Simulation summary

WKSbO6 (space group P1) / DFT-r2SCAN / formation enthalpy: -2.00 eV per atom
CrNa4O2F3 (space group C2/m) / r²SCAN+rVV10 / formation enthalpy: -2.65 eV per atom
Y2LiF7 (space group P4/mbm) / DFT-PBE / magnetic moment per atom: 0.00 μB/atom
LiSbF6 (space group R-3) / the RPA on the volume (on PBEsol's orbitals) / V_0 (RPA): 12.74 A^3/atom
TiMgK2Se4 (space group Fddd) / DFT-PBE / formation enthalpy: -1.24 eV per atom
HgPb2Cl6 (space group P-62m) / DFT-HSE06 / calculated smallest direct band-gap energy E_g,dir: 3.44 eV
NaAu2TaSe4 (space group P-42m) / DFT-HSE06 / calculated energy gap: 1.56 eV
KNa(NO3)2 (space group R3m), pair: K Na / a learned potential / machine-learned potential energy difference, lowest competing ordering minus the given structure, in cells relaxed by that potential and not by DFT (smallest cells, or any size if clearly below that structure): 0.0 meV per atom
RhMn3Ge4 (space group R3) / DFT-r2SCAN / maximum on-site magnetic moment: 3.08 Bohr magnetons / saturation magnetic polarisation J_s: 0.86 T / magnitude of the spin polarization at the Fermi level: 2 % / energy of the lowest non-ferromagnetic order relative to the ferromagnetic state: 9 meV per magnetic atom
MoFeO4Cl (space group P4/nmm) / DFT-r2SCAN / crystallographic density D_x: 3.53 g/cm³ / energy relative to competing phases: -12 meV per atom / cohesive energy per atom: 5.08 eV per atom
WOsLiO6 (space group P312) / DFT-r2SCAN / volume per atom: 10.2 A^3/atom
La2Lu4O9 (space group C2/m) / DFT-PBE / calculated smallest direct band-gap energy E_g,dir: 3.88 eV
Co2Cu4K3S6 (space group C2/m) / DFT-r2SCAN / formation enthalpy: -0.74 eV per atom
LaNaS2 (space group R-3m) / HSEsol / magnetic moment per atom: 0.00 μB/atom
Ca4SbI5 (space group C2/m) / r²SCAN+rVV10 / volume per atom: 37.8 A^3/atom
Ti3N (space group P6_322) / DFT-r2SCAN / volume per atom: 13.8 A^3/atom